Calculated properties

Q: What does r2SCAN give for ZrTa3B4 (Pmm2, orthorhombic)?
A: The E_f is -0.84 eV per atom.

Q: What does r2SCAN give for perovskite SrTaO2N?
A: The shear elastic modulus is 133 GPa and the Young's modulus E is 325 GPa.